a-SiO2 (4.1 OH/nm²), Br atom (in AlBr; bonded to Al) of the adsorbed product of the step O-H* + O-AlBr2* → (O)2AlBr* + HBr (earlier: AlBr3 monomer binds at O-H and loses Br as HBr), coverage 0.69 × 10¹⁴ cm⁻² / HSE06 ΔSCF on r2SCAN+rVV10 geometries (remark: not checked against measurements; one small patch, and a learned potential made the glass; the surface is metastable, as it has a lower form; the product may have lower forms) / core-level Br 3d5/2 binding-energy shift (relative to Br bonded to Al in gaseous AlBr3): -1.30 eV
clean CoSi2(111) surface with Si–Co–Si trilayer termination, Br atom (bonded to Ti; one of 2 alike) of intact adsorbed TiBr4, coverage 0.91 × 10¹⁴ cm⁻² / PBEsol ΔSCF on r2SCAN+rVV10 geometries (remark: not checked against measurements; partly dissociated, with a bond stretched by over 18%; at best metastable, as a reacted form is lower) / core-level Br 3d5/2 binding-energy shift (relative to Br bonded to Ti in gaseous TiBr4, after adding the adsorbate-free surface's work function): -2.20 eV
Ru(0001), with a quarter layer of O in hcp hollows (2×2), Br atom (bonded to Si) of intact adsorbed SiBr4, coverage 0.99 per nm² / PBEsol ΔSCF on r2SCAN+rVV10 geometries (remark: not checked against measurements; at best metastable, as a reacted form is lower) / core-level Br 3d5/2 binding-energy shift (relative to Br bonded to Si in gaseous SiBr4, after adding the adsorbate-free surface's work function): -1.89 eV
wurtzite ZnO(10-10) fluorinated to 11.9 F/nm², Br atom (bonded to 2 Zn of the surface; accepting an H bond from O) of reacted HBr (split into Br (on Zn) and H (on O)), coverage 0.75 × 10¹⁴ cm⁻² / HSE06 ΔSCF on r2SCAN+rVV10 geometries (remark: not checked against measurements; the surface is metastable, as it has a lower form; other products may be lower) / core-level Br 3d5/2 binding-energy shift (relative to Br bonded to H in gaseous HBr): -1.85 eV